Crystal & Symmetry & Functional & Density of states within about 0.2 eV of the Fermi energy [states/eV per atom] & Mean magnitude of the group velocity on the Fermi surface [10⁵ m/s] \\
\hline
Pt3Zn & I4/mmm & DFT (LDA) & 1.111 & 2.647 \\